DFT results

TaNbMoWSe8 (space group Pmm2) was studied in rSCAN, where its mean density of states in a window of roughly ±0.4 eV centred on EF equals 0.356 states/eV per atom.
A neutral Te-on-S antisite (site 2 of 3) in W2Mo2S3Te5 (space group Pm) (24-atom cell) was studied in HSE06, where its calculated largest gap near EF equals 0.864 eV and its calculated energy separation between the highest filled and lowest empty states equals 0.864 eV.
Ag1 Cl2 Cu1 (space group P3m1) was studied in PBE, where its unit-cell edge length a equals 3.938 angstrom, its unit-cell parameter c equals 6.911 angstrom, its D_calc equals 4.334 g/cm^3, its average nearest-neighbor distance equals 2.392 angstrom and its closest atom–atom distance equals 2.312 angstrom.
Within PET-OMat-S+D3(BJ) (machine-learned potential), TaIrS4 (space group Pmn21) is found to have a compression modulus of 53 GPa.